Nb2Te5 (Cmcm) / r2SCAN+rVV10 / atomic volume: 28.7 Å³ per atom
potassium metaantimonate (KSbO3) (Fd-3m) / DFT-r2SCAN / ΔE_f: -1.76 eV/atom
SrMn2Co2Al2Ge2 (P4mm) / revTPSS / crystallographic density D_x: 6.39 g/cm³ / electronic DOS g(E_F): 0.40 per eV per atom
LiSn2As2 (R-3m) / rev-vdW-DF2 / total magnetic moment per atom: 0.00 μ_B/atom
Cu2HfS3 (Pnma), nonmagnetic calculation / r2SCAN+rVV10 / atomic volume: 17.8 Å³ per atom
AuNbSbTe4 (Cmcm) / r2SCAN+rVV10 / crystallographic density D_x: 7.43 g/cm³ / energy above the lowest-energy combination of other phases: 85 meV atom⁻¹ / cohesive energy of the solid: 3.56 eV/atom / electronic DOS g(E_F): 0.39 per eV per atom
CsKAuBi (Ama2) / r2SCAN+rVV10 / ΔE_f: -0.50 eV/atom
SnMoO5 (C2/c) / r2SCAN+rVV10 / total magnetic moment per atom: 0.00 μ_B/atom
strontium borophosphate (SrBPO5) (P31) / DFT-HSE06 / ΔE_f: -2.81 eV/atom
MoMnCo2 (F-43m) / DFT-r2SCAN / ΔE_f: 0.15 eV/atom
Mn2Rh2S5 (Pca21) / r2SCAN+rVV10 / computed smallest direct gap: 0.53 eV
CuAsF5 (C2/c) / r2SCAN+rVV10 / ΔE_f: -2.05 eV/atom